Calculated properties

Compound  Symmetry  Case  Theory  Remark  Result
Y3GaC  Pm-3m  -  DFT-LDA  -  mean atomic volume 21.6 A^3/atom
carbon  -  sheet, untwisted bilayer, C facing a hollow of the other layer  rev-vdW-DF2  doubtful  vacuum work function 4.45 eV